PBE0-D3(BJ)//ωB97X-D3(BJ) predicts that the gas-phase dissociative electron attachment e⁻ + PMe2(NiPr2) → PMe(NiPr2)⁻ + CH3 (remark: not checked against measurements) has a thermochemical threshold energy at 0 K of 2.39 eV. LAK + defect scattering theory predicts that an additional atom of hafnium in HfAl3 [I4/mmm] (on the Al sublattice, displacing the host Al, D0_22 type) (remark: not checked against measurements; less reliable, as a host atom has left its site) has a residual resistivity in the dilute limit (averaged over directions) of 18.1 μΩ cm per at.%. r2SCAN on r2SCAN+rVV10 geometries predicts that a C atom (bonded to 3 H and C; 2.5 Å above the adsorbate-free surface's top heavy atom) of intact adsorbed acetylacetone (enol) on hydroxylated monoclinic HfO2(001), with 7.6 bridging OH per nm² (coverage 0.95 per nm²) (remark: at best metastable, as a reacted form is lower) has a Bader charge of C (ground state) of -0.01 e, a Bader charge of C (with the core hole, counting its charge) of -1.14 e and an adsorbate's gain of Bader electrons with the core hole (which overstates the charge transfer) of 0.10. HSE predicts that magnesium incorporated on the gallium sublattice adjacent to tin incorporated on the gallium sublattice in beta-Ga2O3 [C2/m] (ground-state structure at each charge state q) (remark: the supercell may bias an open shell's anisotropy; not checked against measurements) has a lowest principal value of the elastic dipole (positive if it expands the crystal) (charge +1, Fermi level at the valence band top) of 8.6 eV, a middle principal value of the elastic dipole (positive if it expands the crystal) (charge +1, Fermi level at the valence band top) of 12.0 eV and a highest principal value of the elastic dipole (positive if it expands the crystal) (charge +1, Fermi level at the valence band top) of 13.9 eV. r²SCAN predicts that an O atom (bonded to 1 In, 1 Ga and 2 Zn; to 1 Ga and 2 Zn without the defect; 2.92 Å from the defect) at an O vacancy (charge +2; the missing O was bonded to 1 Ga and 2 Zn; nearest metals Zn at 2.0 Å, Ga at 2.4 Å, Zn at 2.7 Å, Zn at 2.8 Å and Ga at 3.3 Å) in amorphous 2:1:3 indium-gallium-zinc oxide (remark: not checked against measurements; a learned potential made the glass; includes a lasting rearrangement of the glass; without the cell's charged background, about 0.2 eV higher per unit of positive charge; with the core hole its sign may differ) has an initial-state O 1s binding-energy shift (relative to its element's mean in the defect-free film) of 0.27 eV and an initial-state O 1s binding-energy shift (relative to the same atom without the defect) of 0.22 eV. RPBE//r2SCAN+rVV10 gives the etch step (*Ge)2GeH2 + H(g) → (*Ge)GeH3 + *Ge• (H• breaking the Ge-Ge back bond; once the site has reacted with 1 H2) on (2×1)-reconstructed Ge(100) surface with each dimer atom capped by a single H (in-plane cell area of 1.28 nm²) (remark: not checked against measurements) a reaction energy (from the separated reactants to the product) of -1.05 eV. LC-ωPBE gives a Ge dangling bond with mixed back-bonding (two Si, one Ge) near SiO2-covered relaxed Si0.25Ge0.75(001) (0.9 Å into the Si0.25Ge0.75 from interface 1, total charge 0, reaction: Ge• + H2 → Ge-H + H) (remark: one path at one site in one model; the same calculation in HSE06 missed its lab check) a reaction energy from separated reactants to separated products of 1.13 eV. LAK on r2SCAN geometries predicts that an O atom (bonded to 1 In and 2 Ga at 1.80 to 2.34 Å) in amorphous In-Ga oxide (In:Ga = 1:5) (defect-free, quenched sample 3) (remark: such values missed their lab check; a learned potential made the glass) has a quadrupole coupling C_Q of ¹⁷O of 5.76 MHz. r²SCAN predicts that an ordered substitutional alloy with Zn occupying 1/16 of the Mo sites in Mo [Im-3m] (charge-neutral Mo15Zn cell with Pm-3m symmetry, uniaxial tensile loading along [100], all other stress components relaxed to zero) has a distance between the Mo-Mo neighbours that the load stretches most (at 12.5% tensile strain) of 3.616 Å and a distance between the Mo-Mo neighbours that the load stretches most (at 15% tensile strain) of 3.708 Å. r2SCAN+rVV10 predicts that a Si dangling bond (backed by two Si and one Ge, a model of the Pb1 centre) near the interface of SiO2 on fully strained Si0.75Ge0.25(001) (a_∥ = a_Si) (1.0 Å into the Si0.75Ge0.25 from interface 1, total charge 0, reaction: Si-H + NH3 → Si-NH2 + H2) (remark: one path at one site in one model; the bonds that change differ from those named; an end point may not be fully relaxed; not checked against measurements) has an energy of the initial state relative to the neutral passivated site alone and NH3 in the gas of -0.44 eV, an energy of the transition state relative to the neutral passivated site alone and NH3 in the gas of 1.42 eV and an energy of the final state relative to the neutral passivated site alone and NH3 in the gas of -0.28 eV. TASK predicts that a regular Ge-Ge bond with added 2 F near the interface of nitrided GeO2 on Ge(001) (1.1 angstroms inside the germanium from interface 2) (remark: one site in one model; a metastable level in HSE06; includes a wider rearrangement of the stack; the same calculation in HSE06 missed its lab check) has a transition level above valence band of Ge (+2/+1) of 0.26 eV. r2SCAN+rVV10 gives a surface Cu atom (bonded to 9 Cu, and to N of the adsorbate; 0.3 Å above the adsorbate-free surface's top heavy atom; one of 2 alike) beside intact adsorbed HfCp(NMe2)3 on bare Cu(100) (coverage 0.99 per nm²) a shortest bond length Cu-Cu of 2.49 Å, a longest bond length Cu-Cu of 3.23 Å and a bond length Cu-N (to the adsorbate) of 2.14 Å. PBEsol on rescaled r2SCAN geometries gives O migration by the interstitial mechanism in MoSi2 [I4/mmm] (remark: not checked against measurements) a migration barrier for diffusion in three dimensions (without zero-point energy) of 1.04 eV and a migration barrier for diffusion in three dimensions (with zero-point energy from r2SCAN) of 1.01 eV. r2SCAN+rVV10 gives tetragonal (P42/nmc) Hf0.5Zr0.5O2 with Gd on 12.5% of the cation sites and F on 6.25% of the anion sites (stress-free, one quasi-random Hf14Zr14Gd4O60F4 cell) (remark: this method missed its lab check) a mean static permittivity (at fixed strain) of 38.1, a lowest principal static permittivity (at fixed strain) of 21.6, a middle principal static permittivity (at fixed strain) of 44.5 and a highest principal static permittivity (at fixed strain) of 48.1. optB88-vdW//rev-vdW-DF2 gives atomic Ta adsorbed on Al-terminated Al3Ta(110) precovered with 17.9 Ta per nm² (A = 1.4 nm²) (remark: the same calculation in rev-vdW-DF2 missed its lab check on clean surfaces) a formation energy (against Ta(s)) of 0.21 eV and a change in adsorption energy from the clean surface (positive if weaker) of -1.94 eV. harmonic transition-state theory on rev-vdW-DF2 predicts that the reaction WOI3* → WI3* + O* on W(110) (remark: this method missed its lab check on barriers; a bond is so stretched that an adsorbate may be little more than its pieces; further bonds break past the saddle) has a log10 of the backward rate constant in s⁻¹ (300 °C, per site at unit coverages) of 4.8. spin-polarized r2SCAN+rVV10 on geometries relaxed without spin gives a metal–ferroelectric–metal stack (P4mm PbZr0.5Ti0.5O3 (001) film, IrAl (001) electrodes with Ir termination, short-circuited) (17 cation planes thick, ending in PbO, ordered alloy, CsCl-type IrAl strained to fit the film, abrupt single-domain model) (remark: the same calculation in r2SCAN+rVV10 missed its lab check; the electrode is strained by up to 5.7%; includes any change in the interface's bonding) a change in the electron barrier on polarization switching (pointing away from the electrode minus toward it) of -0.16 eV. ωB97X-D3(BJ) gives the reaction of RuF5 with HCl to form RuClF4 and HF in the gas phase a reaction entropy at 298 K and 1 bar of -4.6 J/(mol K) and a zero-point contribution to the reaction enthalpy of 4.2 kJ/mol. HSE06 on r2SCAN geometries gives the recoil ejection of H2O from the surface of α-quartz SiO2(0001) with 9.7 geminal silanols per nm², then modified (added HF: 1.4 per nm²) (kick along the outward normal to the group H2O as a whole, which has no covalent bonds to the surface and whose H is outermost, 1.44 nm² cell at 0 K) (remark: not checked against measurements) a frozen-atom removal energy (to take neutral H2O far away with every atom frozen) of 0.65 eV. r2SCAN on r2SCAN+rVV10 geometries predicts that the reaction Ca-O + NH3 → Ca-NH2 + H-O of one molecule with one Ca-O bond in amorphous CaMgSi2O6 (at the bond with the lowest transition state found) (remark: barely checked against measurements; a learned potential made the glass; probably about 0.2 eV too low, to judge by coupled cluster on molecules; the search is unsure in glasses with a metal; the attacked bond doesn't fully break; includes the molecule's move from another atom, where it may react more easily) has an activation barrier (from the molecule's lowest state beside the bond) of 1.09 eV. optB88-vdW//rev-vdW-DF2 gives the reaction Rh(EtCp)(cod)* → Rh(cod)* + (EtCp)* on Rh(211) precovered with 7.9 NH per nm² (1.78 nm² cell, cod: 1,5-cyclooctadiene) (remark: the same calculation in rev-vdW-DF2 missed its lab check on clean surfaces' barriers; the clean surface was searched harder than the layer; only an estimate, as no saddle converged; it binds differently on the clean surface) an energy of the transition state less that on the clean surface, both relative to the gas of 2.62 eV. PBEsol on HSE06 geometries predicts that silver incorporated on the zinc sublattice adjacent to the zinc vacancy in wurtzite ZnO [P6_3mc] (charge 0, spin 1/2, about Cs symmetry, nucleus: Zn with 4 O at 1.97 to 1.98 Å, 2.99 Å from the atom with the most spin) (remark: not a gapped ground state in this method) has a quadrupole coupling eQVzz/h of ⁶⁷Zn of -0.35 MHz and a net spin on the atom (in its Voronoi cell) of 0.000 electrons. r²SCAN gives P-site-doped BP (F-43m) with 6.7×10²⁰ Te atoms per cm³ (1.56% of that sublattice) (periodically repeated neutral dopants, lattice constants fixed at the undoped r2SCAN values, no SOC) (remark: the same calculation in HSE06 missed its lab check) a calculated change in the band gap on doping (between the host-like band edges) of -0.034 eV. r2SCAN+rVV10//rev-vdW-DF2 gives the dissociation of adsorbed CCHCHCHCC into adsorbed CCCHCHCC and H on Si/Ti-terminated C54 TiSi2(131) (a < b < c setting) (remark: the same calculation in rev-vdW-DF2 missed its lab check; the surface itself rearranges; a much lower path may exist) an activation barrier from the adsorbed reactant of 1.57 eV. r2SCAN-D4//rev-vdW-DF2 predicts that solid Fe(C10H12O)(CO)3 (C10H12O has SMILES CC(=O)C=CC1=CCCC=C1) (molecular crystal in the P21/c structure, primitive cell of 4 formula units) (remark: the same calculation in rev-vdW-DF2 missed its lab check on differences between like compounds) has a static sublimation energy (no vibrations) of 110.3 kJ/mol, a sublimation enthalpy at 298 K of 104.7 kJ/mol and a D4 dispersion part of the static sublimation energy of 61.6 kJ/mol. transition-state theory on r2SCAN+rVV10 predicts that the reaction In-O + NH3 → In-NH2 + H-O of one molecule with one In-O bond in InGaZnO4 glass (site: one bond selected for low TS energy, length: 2.12 Å, attacked In neighbours: 6 O, leaving O neighbours: 1 Zn + 2 In, angles to the bond at O: 116°, 138°) (remark: not checked against measurements; a learned potential made the glass; other bonds change too; the search is unsure in glasses with a metal; no tunnelling or back reaction) has a log10 of the rate per bond in s⁻¹ (in equilibrium with the gas at 1 bar, 400 °C) of -1.0 and a log10 of the rate per bond in s⁻¹ (in equilibrium with the gas at 1 bar, 900 °C) of 1.4. LAK on r2SCAN geometries predicts that a Ga atom (neighbours O at 1.85, 1.86, 1.87 and 1.87 Å; nearest metal In at 3.03 Å; 4.89 Å from the defect) at an O vacancy holding one H (charge 0; as H on metal; the missing O was bonded to 2 In and 1 Ga; nearest metals Ga at 1.8 Å, In at 2.4 Å, In at 2.5 Å, Ga at 3.1 Å and Zn at 3.2 Å) in amorphous 3:1:2 indium-gallium-zinc oxide (remark: not checked against measurements; a learned potential made the glass; it may ionize in a larger cell; the isotropic part lacks core polarization; this form is never the stable one in HSE06) has an isotropic ⁶⁹Ga hyperfine coupling of 104 MHz, a principal ⁶⁹Ga hyperfine value (smallest in size) of 100 MHz, a principal ⁶⁹Ga hyperfine value (middle in size) of 101 MHz and a principal ⁶⁹Ga hyperfine value (largest in size) of 111 MHz. GGA-PBEsol predicts that Ta randomly substituted for Al in AlRu [Pm-3m] (concentration 12% on the aluminum sublattice, 6.1 per 100 sites overall) has a root-mean-square displacement of the atoms from their lattice sites of 0.03 Å and a largest principal strain against the perfect crystal at equal volume (in any cell, uncertain by up to 2 points) of 0.2 %. transition-state theory on RPBE with PBEsol's prefactor gives an adsorbed Ag monomer at a type-B step (triangular microfacet) on Pt(111) (remark: the same calculation in r2SCAN+rVV10 missed its lab check on barriers; the program warned about an electronic state; only a scale, as the barrier is under 3 kT) a rate per path of hopping on the terrace (100 °C) of 9.4e+10 s⁻¹, a rate per path of hopping on the terrace (250 °C) of 2.1e+11 s⁻¹ and a rate per path of hopping on the terrace (400 °C) of 3.2e+11 s⁻¹. ωB97X-V predicts that the transition state of the gas-phase insertion RuCl2(CO)3 + SiCl2 → Ru(SiCl3)Cl(CO)3 (singlet path, step 2 of 2) has a Ru-Cl distance (bond that the reaction breaks) of 3.30 Å, a Ru-Cl Mayer bond order (bond that the reaction breaks) of 0.10, a Ru-Si distance (bond that the reaction forms) of 2.30 Å, a Ru-Si Mayer bond order (bond that the reaction forms) of 0.97, a Si-Cl distance (bond that the reaction forms) of 2.06 Å and a Si-Cl Mayer bond order (bond that the reaction forms) of 1.13. r2SCAN with half a core hole predicts that an O atom (neighbours Ga at 1.89 Å (which has 5 O), In at 2.06 Å (5 O), In at 2.13 Å (5 O)) in a-InGaO (In:Ga = 1:2) (melt-quench model no. 5, without defects, 1 eV smearing, energy calibration from the experimental ZnO peak position) (remark: not checked against measurements; a learned potential made the glass) has a peak cross-section of the O K-edge absorption (1st of 2 peaks) of 1.18 Mb and a peak cross-section of the O K-edge absorption (2nd of 2 peaks) of 0.95 Mb. PBEsol ΔSCF on HSE06 geometries predicts that an O atom (bonded to 2 Si at 1.60 to 1.68 Å with an angle of 124°; 3.2 Å from the defect's centre; 4.3 Å into the amorphous SiO2 from the interface) at a Si dangling bond (backed by two O and one Si) with added O (charge -1; 1.8 Å into the amorphous SiO2 from the interface) in a stack of SiO2/Si(110) (remark: atoms' shifts narrowly missed their lab check; one small model of the interface) has a core-level O 1s binding-energy shift (relative to the same atom without the defect) of -1.42 eV, an initial-state part of the O 1s shift (relative to the same atom without the defect) of -1.32 eV and a final-state (screening) part of the O 1s shift (relative to the same atom without the defect) of -0.10 eV.